First-principles data

Formula & Space group & Case & Method & Remark & Result \\
\hline
Cu3Al & Pmmn & interstitial O next to a vacancy of Cu, vacancy on the 4e Cu site, with the a axis shorter than b & r²SCAN & not checked against measurements; a lower pair with a displaced host atom isn't counted & formation energy above that of the most favorable O site, at the Cu-rich extreme where the formation energy of a native defect falls to zero 0.15 eV; formation energy above that of the most favorable O site, at the Al-rich extreme where the formation energy of a native defect falls to zero 0.08 eV; formation energy above that of the most favorable O site, for chemical potentials at the middle of their allowed range 0.08 eV \\
reaction of TaH$_2$(CH$_3$O)$_3$ with H$_2$ to form TaH$_3$(CH$_3$O)$_2$ and CH$_3$OH in the gas phase & - & - & transition-state theory with Eckart tunneling on ωB97M-V//ωB97X-D3(BJ) & this method missed its lab check on rates & log10(k$_∞$/cm³ molecule⁻¹ s⁻¹) at 100 °C -28.4; log10(k$_∞$/cm³ molecule⁻¹ s⁻¹) at 200 °C -25.0; log10(k$_∞$/cm³ molecule⁻¹ s⁻¹) at 300 °C -22.8; log10(k$_∞$/cm³ molecule⁻¹ s⁻¹) at 400 °C -21.2 \\
C-type Sc$_2$O$_3$ & - & hydrogen in an interstitial position, net spin 0 μB at charge +1 and 1 μB at charge 0 & HSE06 & one charge is never the lowest (negative U) & (+/0) thermodynamic transition level above the valence band edge 5.40 eV; (+/0) thermodynamic transition level below the conduction band edge 0.31 eV \\
Ba atom dissolved interstitially in amorphous Si$_2$N$_2$O & - & mean over cells' lowest sites & DD-PBE0 on r2SCAN geometries & not checked against measurements; a learned potential made the glass; the guest binds to a flaw of the glass in some cells; a charge between them is left out, as it didn't stay on the guest & (2+/0) thermodynamic transition level above the valence band edge 3.04 eV \\
Hf$_{0.5}$Zr$_{0.5}$O$_2$:Ca (Pca2₁, 6.25% cation-site substitution, 3.12% of O sites vacant for charge balance) & - & (111) film at -2% biaxial strain, one quasi-random Hf15Zr15Ca2O62 cell, uniform polarization reversal with oxygen crossing the cation planes, through Pbcm & r2SCAN+rVV10 & this method missed its lab check; real films switch at far lower fields & homogeneous-switching coercive field from the path's steepest slope, forward 16.0 MV/cm; intrinsic coercive field from max. dE/dP along the path, backward switching 17.9 MV/cm \\
the reaction Ti(CH3)* → Ti(CH2)* + H* on Si/Ti-terminated C54-TiSi2(131) (axes a < b < c) & - & - & optB88-vdW//rev-vdW-DF2 & this method puts whole depositions too far uphill & Δ$_r$E for separately adsorbed species 0.57 eV \\
SiH$_3$SiH$_2$SiH$_2$(ads) on Si-terminated t-MoSi$_2$(112) (Br precoverage = 6.5 nm⁻²) & - & 1.24 nm² cell & optB88-vdW//rev-vdW-DF2 & the same calculation in rev-vdW-DF2 missed its lab check on clean surfaces; the surface itself rearranges; the layer rearranges into a higher form than its reference, and a lower one may exist; the layer has a lower arrangement that the search missed & formation energy (reference species: SiH$_4$(g), H$_2$(g)) -0.20 eV; adsorption energy penalty vs. the clean surface (positive = weaker binding) 0.85 eV \\
amorphous As2Se3 & - & reaction As-As + H2 → As-H + H-As of one molecule with one As-As bond, at one 2.51 Å bond picked for a low transition state and as typical, with the attacked As bonded to 1 Se and 2 As, and the leaving As to 2 Se and 1 As at angles of 89° and 107° to the bond, before the molecule comes & r2SCAN+rVV10 & a learned potential made the glass & Bader effective charge of the As being attacked 0.18 e; leaving As Bader charge 0.40 e \\
Al–O cleavage of [Al(OH)$_3$-OSi(OH)$_3$]⁻(aq) by HF$_2$⁻(aq) (Al silicate cluster model) & - & 3 further explicit waters, etchant at 1 mol/L, an alternative to the lowest path found, a path on which the metal first binds the new group & ωB97M-V/C-PCM//B3LYP-D4 & this method missed its lab check; continuum solvation is poor at so high a charge; the metal has fewer neighbors than in many solids, so may react far more easily than its film; the metal may hold too few waters; ωB97M-V's barriers on metals are below measured ones; forms with a further bridge, which can be much lower, were left out & activation free energy at 25 °C (largest rise from the reactants or any earlier minimum) 42.2 kJ/mol \\
α-cristobalite SiO$_2$(101) surface with 4.9 single silanol groups/nm² & - & reaction O-WF4(OH)* + H2O → O-WF3(OH)2* + HF (co-reactant's ligand exchange; following O-H* + WF6 → O-WF5* + HF and then O-WF5* + H2O → O-WF4(OH)* + HF; the grafted W is bonded to one O of the surface), 1.63 nm² cell & r2SCAN+rVV10 & - & zero-point vibrational energy (ZPVE) correction to the barrier from the adsorbed state -0.03 eV; change in zero-point energy from the separated reactants to the transition state 0.09 eV; ZPE correction to the pre-reaction adsorption energy 0.12 eV; vibrational zero-point energy of the separated products relative to the separated reactants -0.01 eV \\
Mo2C & Pbcn & La on Mo's site & PBEsol on r2SCAN geometries & not checked against measurements & solution energy of La relative to bulk La and bulk Mo 3.28 eV \\
monoclinic HfO2 & P21/c & interstitial Ag, charge 0, spin 1/2, about C1 symmetry, nucleus: O with 4 Hf at 2.11 to 2.32 Å, 2.9 Å from the atom with the most spin & r2SCAN on HSE06 geometries & this charge is never the stable one; in a test radical the isotropic part was over 25% off the all-electron value & isotropic ¹⁷O HFCC -16.6 MHz; electron–nuclear dipolar coupling constant T for ¹⁷O (A∥ = A$_{iso}$ + 2T) -6.97 MHz \\
magnesium-doped Hf$_{0.5}$Zr$_{0.5}$O$_2$, antipolar orthorhombic phase (Pbca), 6.25% of cation sites doped, 3.12% of oxygen sites vacant as compensation & - & clamped to the polar phase's (111) plane at 0% biaxial strain, in its own lowest orientation, one quasi-random Hf15Zr15Mg2O62 cell & r2SCAN+rVV10 & not checked against measurements & short lattice constant of the pseudocubic cell 5.014 Å; middle pseudocubic lattice parameter 5.087 Å; largest pseudocubic lattice parameter 5.217 Å \\
unpassivated β-Si$_3$N$_4$ (10$\bar{1}$0) surface & - & etch step *NH + HCl(g) → Cl (on 1 Si) + *NH-H (HCl splitting its H-Cl bond; once the site has reacted with 1 HCl), 1.32 nm² cell & r2SCAN+rVV10 & - & HOMO level of the slab before the etch step (E$_{vac}$ = 0) -5.24 eV; lowest unoccupied level of the slab relative to the vacuum level before reaction -3.17 eV \\
oxygen interstitial near the heterointerface of an amorphous ZrO$_2$ film on amorphous Al$_2$O$_3$ & - & 0.2 Å into the amorphous Al2O3 from interface 2, bonded to 1 Al + 1 O + 2 Zr at charge 0, bonded to 2 Al + 1 Zr at charge -2 & r²SCAN & one site in one model; shallow levels aren't counted; the defect moves or rebonds away from this site; its depth differs with its charge & stable charge state at the VBM of amorphous ZrO$_2$ 0.00 e; stable charge state with the Fermi level at the conduction band minimum of a-ZrO$_2$ -2 e \\
SiHI* → SiH* + I* on Si-terminated HfSi(210) (b < c < a) & - & - & harmonic transition-state theory on r2SCAN+rVV10//rev-vdW-DF2 & the same calculation in rev-vdW-DF2 missed its lab check on barriers & log10 of the rate constant of the forward reaction in s⁻¹ at 200 °C 11.0; log10 of the rate constant of the forward reaction in s⁻¹ at 300 °C 11.3; log10 of the rate constant of the forward reaction in s⁻¹ at 400 °C 11.5; log10 of the site-normalized backward rate constant in s⁻¹ at unit coverages, 300 °C 11.2 \\
fully OH-capped 4H-SiC(0001) surface, one OH per topmost Si & - & ordered monolayer of the aminosilane C12H29NSi (O-H* + R-SiMe2(NMe2) → O-SiMe2R* + HNMe2, R = octyl), 3.05 molecules per nm², 1 per cell & BEEF-vdW on rev-vdW-DF2 geometries & not checked against measurements; on the hexagonally stacked one of this polytype's two terraces & ΔE$_{rxn}$ per molecule (vs uncoated surface + gas, negative if favourable) -0.35 eV \\
(01$\bar{1}$2) face of α-AlF$_3$ after addition of one AlF$_3$ formula unit & - & reaction Al(en)* + 3 F* → AlF3(en)(g) (en = ethylenediamine) at the added Al atom (originally bonded to 5 F), 1.92 nm² cell & RPBE//r2SCAN+rVV10 & not checked against measurements & E$_{des}$ of the etch product 2.47 eV \\
non-crystalline In-Zn oxide of metal composition In:Zn = 1:5 & - & O atom (neighbours Zn at 1.91 Å (which has 4 O), Zn at 1.98 Å (5 O), Zn at 2.05 Å (5 O), In at 2.21 Å (6 O); 3.62 Å from the defect) at an O vacancy holding two H (charge 0; as two H on metals; the missing O was bonded to 2 In and 2 Zn; nearest metals Zn at 1.9 Å, In at 2.2 Å, In at 2.5 Å, Zn at 2.7 Å and Zn at 3.6 Å) & r²SCAN & such values missed their lab check; a learned potential made the glass & oxygen-17 quadrupolar coupling C_Q -2.65 MHz; quadrupolar asymmetry parameter η$_Q$ 0.48 \\
elementary step SiH$_3$Cl* → SiH$_2$Cl* + H* on CoSi(100) (Co/Si termination, PF$_3$ precoverage 4.3 nm⁻²) & - & 1.17 nm² cell & RPBE//rev-vdW-DF2 & it may split as it lands & intrinsic activation energy of the surface step, from the adsorbed reactant 0.20 eV \\
non-crystalline In-Zn oxide of metal composition In:Zn = 1:2 & - & Zn atom (bonded to 3 O; to 4 O without the defect; 1.91 Å from the defect) at an O vacancy (charge 0; the missing O was bonded to 2 In and 2 Zn; nearest metals In at 1.5 Å, Zn at 1.9 Å, Zn at 2.4 Å, In at 2.5 Å and Zn at 2.9 Å) & HSE06 on r2SCAN geometries & such values missed their lab check; a learned potential made the glass; includes a lasting rearrangement of the glass & ⁶⁷Zn quadrupolar coupling constant C_Q 14.4 MHz \\
otherwise pristine AlN(10$\bar{1}$0) surface & - & reaction NH3(g) + C2H5* → NH2* + C2H6(g) (exchange with a surface group; the molecule's H atom bonds to the surface group's C atom, and the rest of the molecule stays on the surface) at a surface Al atom, a neighbouring N bears H, 1.23 nm² cell & r2SCAN+rVV10 & - & outward dipole moment of the cell at the transition state relative to the unreacted surface 0.37 e Å; change in outward dipole moment per cell from the pre-reaction to the post-reaction surface (any gaseous product removed) 0.25 e Å \\
•Si≡(Ge,O,Si) dangling bond near the interface of the HfO$_2$/SiO$_2$/Si$_{0.5}$Ge$_{0.5}$(001) stack with the Si$_{0.5}$Ge$_{0.5}$ strained to Si & - & 0.7 Å into the Si0.5Ge0.5 from interface 1, the upper (001) face of Si0.5Ge0.5 against SiO2, total charge 0, reaction: Si• + HF → Si-F + H & r²SCAN & one path at one site in one model; not checked against measurements & reaction energy ΔE$_r$ with non-interacting reactants and non-interacting products -0.14 eV \\
non-crystalline In-Zn oxide of metal composition In:Zn = 2:1 & - & O atom (bonded to 3 In and 1 Zn; 2.69 Å from the defect) at an O vacancy holding one H (charge +1; as H on metal; the missing O was bonded to 2 In and 2 Zn; nearest metals Zn at 1.8 Å, Zn at 2.0 Å, In at 2.1 Å, In at 3.0 Å and In at 3.7 Å) & LAK on r2SCAN geometries & such values missed their lab check; a learned potential made the glass; includes a lasting rearrangement of the glass & oxygen-17 quadrupolar coupling C_Q -1.45 MHz \\
isolated Pt_ad on Ta(110) (biaxial tension, ε = 3%) & - & - & transition-state theory on PBEsol with r2SCAN+rVV10's prefactor & not checked against measurements & Γ$_{hop}$ per path in the easiest direction at 25 °C 0.90 s⁻¹; Γ$_{hop}$ per path in the easiest direction at 100 °C 240 s⁻¹; Γ$_{hop}$ per path in the easiest direction at 250 °C 140000 s⁻¹; Γ$_{hop}$ per path in the easiest direction at 400 °C 4.6e+06 s⁻¹ \\
Ta$_2$C & #164 & oxygen trapped by the tantalum vacancy, O next to 5 Ta and 1 C, host C displaced off the lattice sites, including the vacancy's formation, O taken from O2 gas, removed Ta referred to the pure element & r²SCAN & not checked against measurements & solution energy without ZPE correction 1.68 eV; solution energy E$_{sol}$ including zero-point energy 1.72 eV \\
ZrSiO$_4$ & #141 & nitrogen–lanthanum defect pair (N$_{\mathrm{O}}$–La$_{\mathrm{Zr}}$), charge 0, spin 1, about Cs symmetry, nucleus: La with 7 O at 2.30 to 2.47 Å and 1 N at 2.67 Å, part of the defect, 2.67 Å from the atom with the most spin & HSE06 & the ground state is unsure; the isotropic part lacks core polarization & eigenvalue of the ¹³⁹La hyperfine interaction tensor with the smallest absolute value -2.70 MHz; middle eigenvalue of the ¹³⁹La hyperfine interaction tensor (ordered by absolute value) -2.84 MHz; lanthanum-139 principal hyperfine constant A$_{zz}$ (largest in magnitude) 51.1 MHz \\
a shorted capacitor of polar (Pca21) Hf0.5Zr0.5O2 (001) between Mo(110) electrodes & - & 8 cation planes thick, ordered alloy, bcc Mo strained to fit the film, abrupt single-domain model, polarization counted from cubic fluorite, with Sc in place of all the outermost cations and 1/2 O removed for each outermost cation at its top interface & TASK on r2SCAN+rVV10 geometries & not checked against measurements & interface-averaged electron Schottky barrier in the up-polarized state minus that in the down-polarized state -0.95 eV \\
bare (0001) surface of α-Al$_2$O$_3$ & - & surface O atom (bonded to Al, and to W of the adsorbate; 1.4 Å above the adsorbate-free surface's top heavy atom) beside reacted WOCl4 (split into Cl2OW (on Al and O) and 2 × Cl (on Al)), coverage 0.73 per nm² & HSE06 ΔSCF on r2SCAN+rVV10 geometries & its lab check passed, but had no case like this; other products may be lower; less sure, as electrons probably drifted into a level that the hole pulls down & O 1s core ionization energy (relative to the vacuum level of the surface with no adsorbate, calibrated using one experimental peak) 536.46 eV; O 1s BE shift from the substrate signal 1.23 eV \\
reaction MoO(acac)2(OH)* → MoO2(acac)2* + H* on Mo(111) & - & acac: acetylacetonate & r2SCAN+rVV10//rev-vdW-DF2 & the same calculation in rev-vdW-DF2 missed its lab check; close to its periodic image, so may depend on the cell's size; the barrier may be far too high, as the path may not begin at the reactant's lowest pose & intrinsic activation energy of the surface step, from the adsorbed reactant 2.01 eV \\
amorphous Ga-Zn oxide (Ga:Zn = 1:5) & - & O atom (bonded to 4 Zn; to 5 Zn without the defect; 3.06 Å from the defect) at interstitial H (charge -1; as a hydroxyl; nearest metals Zn at 2.5 Å, Zn at 2.6 Å, Zn at 2.7 Å, Zn at 2.8 Å and Zn at 2.9 Å) & r²SCAN & such values missed their lab check; a learned potential made the glass; metals trap two of the electrons, and in HSE06 such forms are almost never as stable as charge +1; includes a lasting rearrangement of the glass & oxygen-17 quadrupolar coupling C_Q -2.20 MHz; quadrupolar asymmetry parameter η$_Q$ 0.37 \\
pristine GaN(10$\bar{1}$0) & - & C atom (bonded to 3 H and N; one of 8 alike) of intact adsorbed Sn(NMe2)4, coverage 1.01 per nm² & PBEsol ΔSCF on r2SCAN+rVV10 geometries & not checked against measurements & carbon 1s binding energy minus that of carbon bonded to 3 hydrogen atoms and one nitrogen atom in gaseous Sn(NMe2)4 -0.13 eV \\